HSE predicts that CaGd4O7 (space group C2/m, no. 12) has a calculated smallest direct gap of 4.07 eV and a calculated fundamental gap including spin–orbit effects of 4.05 eV.
r²SCAN gives cuprous oxide (space group Pn-3m, no. 224) a calculated smallest direct gap of 0.79 eV. Experiment gives it a band gap of 2.1 eV (direct).